Calculated properties

PBE0-D3(BJ)//ωB97X-D3(BJ) gives the electron-induced dipolar dissociation of gaseous GeFCl into F⁻ and GeCl⁺ (remark: not checked against measurements) a thermochemical threshold energy at 0 K of 9.50 eV.
RPBE//rev-vdW-DF2 predicts that the SiH<sub>3</sub>SiH<sub>2</sub>/TiSi<sub>2</sub>(021) adsorption system (C49 phase, Si outermost layer, axes ordered a < c < b) (remark: the same calculation in rev-vdW-DF2 missed its lab check) has a formation energy (against SiH4(g) and H2(g)) of -0.12 eV.
HSE06 on r2SCAN geometries gives an O atom (neighbours In at 2.06 Å (which has 5 O), In at 2.11 Å (4 O), In at 2.13 Å (5 O); 3.67 Å from the defect) at an O vacancy (charge +1; the missing O was bonded to 3 In; nearest metals In at 1.9 Å, In at 2.1 Å, In at 2.7 Å, Zn at 3.2 Å and In at 3.6 Å) in amorphous multicomponent oxide with In, Ga and Zn cations in a mole ratio of 3:1:1 (remark: not checked against measurements; a learned potential made the glass; this form is never the stable one in HSE06) an isotropic ¹⁷O hyperfine coupling of -20.5 MHz, a principal ¹⁷O hyperfine value (smallest in size) of -11.6 MHz, a principal ¹⁷O hyperfine value (middle in size) of -11.9 MHz and a principal ¹⁷O hyperfine value (largest in size) of -38.0 MHz.
ωB97M-V/C-PCM//B3LYP-D4 gives HF<sub>2</sub>⁻ attack on a SiH(GeH<sub>3</sub>)(OH)-GeH<sub>3</sub> cluster representing SiGe with Si–Ge bond rupture in aqueous medium (3 further explicit waters, etchant at 1 mol/L, associative path) (remark: this method missed its lab check; a lower path may exist; ωB97M-V's barriers for Ge and SiGe are far above those from measured etch rates) a Gibbs energy barrier at 25 °C (largest rise from the reactants or any minimum reached first) of 52.0 kJ/mol and a log10 of the Eyring rate per bond in s⁻¹ (25 °C, 1 mol/L of etchant) of 3.7.
ωB97M(2)//PBE0-D3(BJ) predicts that the gas-phase reaction Cu(hfac)2(NMe3) → Cu(hfac)2 + NMe3 (hfac: hexafluoroacetylacetonato) (remark: this method missed its lab check) has a bond dissociation enthalpy at 298 K of 84.5 kJ/mol.
r2SCAN on r2SCAN+rVV10 geometries predicts that a surface Cu atom (bonded to 9 Cu, and to O of the adsorbate; 0.1 Å above the adsorbate-free surface's top heavy atom; one of 3 alike) beside reacted N2O (split into N2 (on Cu) and O (on Cu)) on Cu(111) (clean surface) (coverage 1.14 per nm²) (remark: other products may be lower) has a Bader charge of Cu (ground state) of 0.24 e and a Bader charge of Cu (with the core hole, counting its charge) of 0.71 e.
r2SCAN+rVV10 gives tetragonal (P42/nmc) HfO<sub>2</sub>:Sr with Sr at a cation-site fraction of 6.25% and compensating V_O at an O-site fraction of 3.12% (clamped to the polar phase's (111) plane at 0% biaxial strain, in its own lowest orientation, one quasi-random Hf30Sr2O62 cell) (remark: the tetragonal cell is distorted, and is tetragonal only on average) a mean Born effective charge of Sr of 2.59 e, a mean Born effective charge of Hf of 5.19 e and a mean Born effective charge of O of -2.60 e.
r2SCAN+rVV10 gives a gain peak (mostly the O-C stretch of CH3 bonded to O) in the infrared difference spectrum (after less before, reacting groups only, field normal to the surface, 20 cm-1 line width) of the step O-H* + Hf(OMe)4 → O-Hf(OMe)3* + MeOH on hydroxyl-terminated monoclinic HfO<sub>2</sub>(-111) with 2.3 terminal and 2.3 bridged OH per nm² (1.3 nm² cell) (remark: such values missed their lab check in r2SCAN+rVV10; the product may have lower forms) a harmonic wavenumber of 1201 cm-1.